First-principles data

With HSE06-D3(BJ)//r²SCAN+rVV10, we obtain for the etch step (*Ge)(*GeH)(*Si)Si(OH) + H2O(g) + H2O(g) → (*Ge)(*GeH)Si(OH)2 + *SiH + H2O(g) (H2O breaking the Si-Si back bond, with a second H2O as the proton's relay) on Si0.5Ge0.5(100)(2×1) with two H per dimer (one on each atom) (scission of the 2.36 Å bond at the Si center initially coordinated by one O (1.66 Å), one Si (2.36 Å) and two Ge (2.41, 2.47 Å), 1.22 nm² cell) (remark: its k-points omit Γ, so the gap may be too wide; one random arrangement of the alloy) a calculated gap of the thin slab with its surface states (before the step) of 2.02 eV, a highest occupied level of the slab (before the step, relative to vacuum) of -5.14 eV, a lowest unoccupied level of the slab (before the step, relative to vacuum) of -3.12 eV, a calculated gap of the thin slab with its surface states (at the transition state) of 1.85 eV, a calculated gap of the thin slab with its surface states (after the step, with any gaseous product gone) of 2.15 eV and a highest occupied level of the slab (after the step, with any gaseous product gone, relative to vacuum) of -5.18 eV.